First-principles data

| formula | symmetry | system | method | remark | result |
|---|---|---|---|---|---|
| FeCo4Ni8 | C2/m | (001) surface, 10.1 Å film | LDA | - | density of states N(E) averaged over approximately EF ± 0.2 eV 1.379 states/eV per atom; spin polarization near the Fermi level -76.12 %; maximum spin magnetic moment on a single atom 2.482 μB |
| In3AsS2(001) | Immm, No. 71 | 11.9 Å thin film | LDA | - | density of states N(E) averaged over approximately EF ± 0.2 eV 0.347 states/eV per atom |
| In2AuLa3Mg3(10-10) | P-62m, No. 189 | 6.6 Å thin film | r²SCAN | doubtful | density of states N(E) averaged over approximately EF ± 0.2 eV 1.214 states/eV per atom |
| Au2GaSb | I-42d | - | rMS-RPBEl | - | density of states N(E) averaged over approximately EF ± 0.2 eV 0.392 states/eV per atom |
| Sn7Au2Ni4(100) | C2/m, No. 12 | 6.6 Å thin film | HSE | - | density of states N(E) averaged over approximately EF ± 0.2 eV 0.507 states/eV per atom |
| Ta3Pd | Cmmm | (010) surface, 11.0 Å film | r²SCAN+SOC | - | density of states N(E) averaged over approximately EF ± 0.2 eV 0.951 states/eV per atom |
| Cu4MnSc5(110) | P4/mmm, No. 123 | 6.7 Å thin film | HSE | - | density of states N(E) averaged over approximately EF ± 0.2 eV 0.638 states/eV per atom; maximum spin magnetic moment on a single atom 4.129 μB |
| Y2Pt2In3 | C2/m | (001) surface, 20.3 Å film | HSE | - | density of states N(E) averaged over approximately EF ± 0.2 eV 0.514 states/eV per atom |
| Ni7Zr2(001) | C2/m, No. 12 | 11.9 Å thin film | HSE | - | density of states N(E) averaged over approximately EF ± 0.2 eV 0.509 states/eV per atom |
| In6Ag7(10-11) | R-3m, No. 166 | 4.8 Å thin film | r²SCAN | - | density of states N(E) averaged over approximately EF ± 0.2 eV 0.461 states/eV per atom |
| NiPtSb4 | P2/m, No. 10 | - | GGA-PBEsol | - | density of states N(E) averaged over approximately EF ± 0.2 eV 0.360 states/eV per atom; shear modulus (VRH average) 46.91 GPa; VRH Young's modulus 122.7 GPa; Poisson's ratio (Voigt–Reuss–Hill average) 0.308; polycrystalline P-wave velocity 4.267 km/s; polycrystalline shear wave velocity 2.247 km/s |
| Cr3W | Fm-3m, No. 225 | - | HSE | - | density of states N(E) averaged over approximately EF ± 0.2 eV 0.257 states/eV per atom |
| SnSc2N(11-20) | P6_3/mmc, No. 194 | 8.2 Å thin film | optB88-vdW | - | density of states N(E) averaged over approximately EF ± 0.2 eV 0.618 states/eV per atom |
| Nb4SiBi2(101) | I4/mcm, No. 140 | 11.1 Å thin film | r²SCAN | - | density of states N(E) averaged over approximately EF ± 0.2 eV 0.699 states/eV per atom |
| D1a Ni4Mo(100) | - | 11.3 Å thin film | r²SCAN | - | density of states N(E) averaged over approximately EF ± 0.2 eV 0.896 states/eV per atom |
| MnFe2Ni | P3m1 | (11-20) surface, 3.7 Å film | r²SCAN | - | density of states N(E) averaged over approximately EF ± 0.2 eV 0.680 states/eV per atom; spin polarization near the Fermi level -54.39 %; maximum spin magnetic moment on a single atom 4.157 μB |
| SnAu2In2(10-11) | P-3m1, No. 164 | 10.1 Å thin film | LDA | - | density of states N(E) averaged over approximately EF ± 0.2 eV 0.452 states/eV per atom |
| Zn7Ta6(10-11) | R-3m, No. 166 | 12.8 Å thin film | r²SCAN | - | density of states N(E) averaged over approximately EF ± 0.2 eV 0.659 states/eV per atom |
| Rh2BaGeP | - | (100)-oriented film, thickness of about 8 Å, with substitution of the outermost Rh by Ru | HISS | - | density of states N(E) averaged over approximately EF ± 0.2 eV 0.276 states/eV per atom |
| PbCdCa(10-10) | P-62m, No. 189 | 20.0 Å thin film | r²SCAN | - | density of states N(E) averaged over approximately EF ± 0.2 eV 0.246 states/eV per atom |
| MoRu | C2 | - | GGA-PBEsol | - | density of states N(E) averaged over approximately EF ± 0.2 eV 0.961 states/eV per atom |
| BiAg5Mg4 | P4/mmm, No. 123 | - | r²SCAN+D4+SOC | - | density of states N(E) averaged over approximately EF ± 0.2 eV 0.319 states/eV per atom |
| AlTi2C(11-20) | R3m, No. 160 | 7.6 Å thin film | GGA-PBEsol | - | density of states N(E) averaged over approximately EF ± 0.2 eV 0.830 states/eV per atom |
| InAu3Sc4(11-20) | R-3m, No. 166 | 7.2 Å thin film | HSE | - | density of states N(E) averaged over approximately EF ± 0.2 eV 0.508 states/eV per atom |
| Ru2CoCu | P-6m2 | - | LDA | - | density of states N(E) averaged over approximately EF ± 0.2 eV 1.192 states/eV per atom; avg. Fermi velocity vF 2.942 10⁵ m/s; spin polarization near the Fermi level 21.06 %; maximum spin magnetic moment on a single atom 0.734 μB |
| Ti4InSbN2 | P-6m2 | (11-20) surface, 6.3 Å film | r²SCAN | - | density of states N(E) averaged over approximately EF ± 0.2 eV 0.589 states/eV per atom |
| PtIrMg4Si2 | P-6m2, No. 187 | - | LDA | - | density of states N(E) averaged over approximately EF ± 0.2 eV 0.156 states/eV per atom |
| Hf2S | P63/mmc | (11-20) surface, 5.0 Å film | r²SCAN | - | density of states N(E) averaged over approximately EF ± 0.2 eV 1.013 states/eV per atom |
| Ir2LaMgGe2(10-10) | P-3m1, No. 164 | 15.0 Å thin film | rMS-RPBEl | - | density of states N(E) averaged over approximately EF ± 0.2 eV 0.528 states/eV per atom |
| RuNb3(001) | Cmcm, No. 63 | 9.0 Å thin film | GGA-PBEsol | - | density of states N(E) averaged over approximately EF ± 0.2 eV 0.990 states/eV per atom |
| ZnPtSr | P-62m, No. 189 | - | GGA-PBEsol | - | density of states N(E) averaged over approximately EF ± 0.2 eV 0.266 states/eV per atom; shear modulus (VRH average) 27.69 GPa; VRH Young's modulus 73.61 GPa; second-order elastic constant C11 89.58 GPa; second-order elastic constant C12 54.32 GPa; second-order elastic constant C13 61.28 GPa |
| Zr2Hf(10-10) | P6/mmm, No. 191 | 4.3 Å thin film | rMS-RPBEl | - | density of states N(E) averaged over approximately EF ± 0.2 eV 1.732 states/eV per atom |